Calculated properties

r²SCAN run on near-interface V_Al, SiO₂ on the polar faces of Al₀.₂₅Ga₀.₇₅N, 3.9 Å into the Al0.25Ga0.75N from interface 2, the N face, (000-1), of Al0.25Ga0.75N against SiO2, at a site bonded to 4 N (remark: one site in one model; a metastable level in HSE06; the defect moves or rebonds away from this site; not converged with the cell's size; a broken-symmetry spin state; the same calculation in HSE06 missed its lab check) finished: (+2/+1) charge transition level above the VBM of Al₀.₂₅Ga₀.₇₅N = 0.17 eV
HISS run on substitutional N on the O site near the interface of Al₂O₃ on Al₀.₂₅Ga₀.₇₅N(0001), 1.0 Å into the amorphous Al2O3 from interface 1, the Ga face, (0001), of Al0.25Ga0.75N against Al2O3, at a site bonded to 2 Al + 1 Ga (remark: one site in one model; includes a wider rearrangement of the stack; not converged with the cell's size; the same calculation in HSE06 missed its lab check) finished: (+2/0) charge transition level above the VBM of Al₀.₂₅Ga₀.₇₅N = 1.60 eV
HISS run on nitrogen vacancy with an added oxygen atom near the interface of Si₃N₄ deposited on the polar faces of Al₀.₂₅Ga₀.₇₅N, 1.4 Å into the amorphous Si3N4 from interface 2, the N face, (000-1), of Al0.25Ga0.75N against Si3N4 (remark: one site in one model; a metastable level in HSE06; the same calculation in HSE06 missed its lab check) finished: (+1/0) charge transition level above the VBM of Al₀.₂₅Ga₀.₇₅N = 4.24 eV, (0/-1) charge transition level above the VBM of Al₀.₂₅Ga₀.₇₅N = 2.94 eV